Within r2SCAN on HSE06 geometries, the N_O-Nb_Hf complex in m-HfO2 (charge -1, spin 1/2, on the O site with 4 Hf at a mean 2.20 Å, about C1 symmetry, nucleus: Nb with 6 O at 2.05 to 2.26 Å and 1 N at 2.12 Å, part of the defect and with the most spin) is found to have a Voronoi atomic spin population ρ of 0.728 electrons.